When one Br-for-Al substitution 5.7 Å deep in NiAl(100) with Al termination is calculated with rev-vdW-DF2, the Δz of Br from the topmost clean-surface atoms (positive outward) is -5.65 Å, the off-site displacement of Br is 0.08 Å, the Br–Ni NN distance is 2.61 Å, the Br–Al NN distance is 2.92 Å, the q_Bader(Br) is -0.47 e and the maximum host-atom displacement is 0.20 Å.